Computed values

1. NiMg2S4 in Cmmm: r²SCAN enthalpy of formation -1.0 eV per atom